Computed values

Within a mean-field microkinetic model on optB88-vdW//rev-vdW-DF2 (worse than guessing on published processes), the three-pulse thermal ALD process for RhAl with RhH(PF$_3$)$_4$ first, AlI$_3$ second and H$_2$ third on Al- and Rh-co-terminated RhAl(110) (doses: 10 Pa for 2 s then 100 Pa for 10 s then 100 Pa for 10 s, with 5 s purges) (remark: this model missed its lab check; growth from the precursor alone may be false; no growth of RhAl, with solid AlF3 favoured; that may be false, as this functional puts deposition too far uphill) is found to have a net areal density of Al atoms added per cycle at 100 °C of 0.00 atoms/nm² and a net areal density of Rh atoms added per cycle at 100 °C of 0.00 atoms/nm².
thermally activated (plasma-free) ALD of RuAl on RuAl(100) with Al termination, exposures in the order RuCl4, Al(CH3)3, H2 (doses: 10 Pa for 2 s then 100 Pa for 10 s then 100 Pa for 10 s, with 5 s purges) was studied in a mean-field microkinetic model on r2SCAN+rVV10//rev-vdW-DF2 (worse than guessing on published processes) (remark: this model missed its lab check; growth from the precursor alone may be false; the precursor may be bound too weakly, as this method favours another spin; saturation is unsure, as dense layers rebuild the surface; no growth of RuAl, with solid C favoured; that may be false, as this functional puts deposition too far uphill), where its net areal density of Al atoms added per cycle at 100 °C equals 0.00 atoms/nm² and its net areal density of Ru atoms added per cycle at 100 °C equals 0.00 atoms/nm².
Within a mean-field microkinetic model on rev-vdW-DF2 (worse than guessing on published processes), two-step thermal ALD of CoAl by exposure of Al/Co-terminated CoAl(110) to the (η⁵-C5H5)Co(CO)2 precursor and then the Al(C$_2$H$_5$)$_3$ co-reactant (doses: 10 Pa for 2 s then 100 Pa for 10 s, with 5 s purges) (remark: this model missed its lab check; the model has no sink for the precursor's carbon, so any that stays limits growth; no growth of CoAl, with solid C favoured; that may be false, as this functional puts deposition too far uphill) is found to have a net areal density of Al atoms added per cycle at 400 °C of 0.00 atoms/nm² and a net areal density of Co atoms added per cycle at 400 °C of 0.00 atoms/nm².
Within a mean-field microkinetic model on optB88-vdW//rev-vdW-DF2 (worse than guessing on published processes), thermal ALD of CuAl2 on Al-terminated θ-CuAl2(001) from [CuI]3, then Al(N(CH3)2)3, then H2 (doses: 10 Pa for 2 s then 100 Pa for 10 s then 100 Pa for 10 s, with 5 s purges) (remark: this model missed its lab check; growth from the precursor alone may be false; saturation is unsure, as dense layers rebuild the surface; self-limited growth, off the film's composition) is found to have a net areal density of Al atoms added per cycle at 100 °C of 0.00 atoms/nm² and a net areal density of Cu atoms added per cycle at 100 °C of 6.3 atoms/nm².
Within a mean-field microkinetic model on rev-vdW-DF2 (worse than guessing on published processes), thermal atomic layer deposition of Al$_3$Ta from Ta(CH$_3$O)$_5$, followed by Al(CH$_3$)$_3$ and then H$_2$, on the Al-terminated Al$_3$Ta(110) surface (doses: 10 Pa for 2 s then 100 Pa for 10 s then 100 Pa for 10 s, with 5 s purges) (remark: this model missed its lab check; the model has no sink for the precursor's carbon, so any that stays limits growth; saturation is unsure, as dense layers rebuild the surface; no growth of Al3Ta, with solid C favoured; that may be false, as this functional puts deposition too far uphill; not yet steady) is found to have a net areal density of Al atoms added per cycle at 300 °C of 0.010 atoms/nm² and a net areal density of Ta atoms added per cycle at 300 °C of 0.00 atoms/nm².
thermal ALD of Al3Sc on Al/Sc-terminated Al3Sc(111) from ScCp3, then AlCl3, then H2 (doses: 10 Pa for 2 s then 100 Pa for 10 s then 100 Pa for 10 s, with 5 s purges) was studied in a mean-field microkinetic model on r2SCAN+rVV10//rev-vdW-DF2 (worse than guessing on published processes) (remark: this model missed its lab check; the precursor already loosens a ligand as it lands; the model has no sink for the precursor's carbon, so any that stays limits growth; saturation is unsure, as dense layers rebuild the surface; etching, with solid C favoured; that may be false, as this functional puts deposition too far uphill), where its net areal density of Al atoms added per cycle at 400 °C equals -1.5 atoms/nm² and its net areal density of Sc atoms added per cycle at 400 °C equals -0.50 atoms/nm².
thermal ALD, film: Al$_3$Ti, starting surface: Al$_3$Ti(110), Al-terminated, pulse sequence: TiBr$_4$, Al(CH$_3$)$_3$ (doses: 10 Pa for 2 s then 100 Pa for 10 s, with 5 s purges) was studied in a mean-field microkinetic model on RPBE//rev-vdW-DF2 (worse than guessing on published processes) (remark: this model missed its lab check; saturation is unsure, as dense layers rebuild the surface; no growth of Al3Ti, with solid C favoured; that may be false, as this functional puts deposition too far uphill; the co-reactant alone keeps depositing its own metal; not yet steady), where its net areal density of Al atoms added per cycle at 300 °C equals 0.32 atoms/nm² and its net areal density of Ti atoms added per cycle at 300 °C equals 0.00 atoms/nm².
the thermal ALD process for IrAl with IrH(PF$_3$)$_4$ as the first precursor and Al(C$_2$H$_5$)$_3$ as the second reactant on Al- and Ir-co-terminated IrAl(110) (doses: 10 Pa for 2 s then 100 Pa for 10 s, with 5 s purges) was studied in a mean-field microkinetic model on r2SCAN+rVV10//rev-vdW-DF2 (worse than guessing on published processes) (remark: this model missed its lab check; growth from the precursor alone may be false; no growth of IrAl, with solid C favoured; that may be false, as this functional puts deposition too far uphill; not yet steady), where its net areal density of Al atoms added per cycle at 300 °C equals 0.00 atoms/nm² and its net areal density of Ir atoms added per cycle at 300 °C equals 0.00 atoms/nm².
thermal ALD of TiAl on Al-terminated γ-TiAl(110) from TiCpCl3, then Al(CH3)3, then H2 (doses: 10 Pa for 2 s then 100 Pa for 10 s then 100 Pa for 10 s, with 5 s purges) was studied in a mean-field microkinetic model on rev-vdW-DF2 (worse than guessing on published processes) (remark: this model missed its lab check; the model has no sink for the precursor's carbon, so any that stays limits growth; saturation is unsure, as dense layers rebuild the surface; no growth of TiAl, with solid C favoured; that may be false, as this functional puts deposition too far uphill; not yet steady), where its net areal density of Al atoms added per cycle at 400 °C equals 0.42 atoms/nm² and its net areal density of Ti atoms added per cycle at 400 °C equals 0.0069 atoms/nm².
Within a mean-field microkinetic model on RPBE//rev-vdW-DF2 (worse than guessing on published processes), thermal ALD of NiAl on Al/Ni-terminated NiAl(110) from Ni(PF3)4, then Al(CH3CH(CH2)CH3)3 (doses: 10 Pa for 2 s then 100 Pa for 10 s, with 5 s purges) (remark: this model missed its lab check; no growth of NiAl; that may be false, as this functional puts deposition too far uphill) is found to have a net areal density of Al atoms added per cycle at 100 °C of 0.00 atoms/nm², a net areal density of Ni atoms added per cycle at 100 °C of 0.00 atoms/nm², a net areal density of Al atoms added per cycle at 200 °C of 0.00 atoms/nm², a net areal density of Ni atoms added per cycle at 200 °C of 0.00 atoms/nm², a net areal density of Al atoms added per cycle at 300 °C of 0.00 atoms/nm² and a net areal density of Ni atoms added per cycle at 300 °C of 0.00 atoms/nm².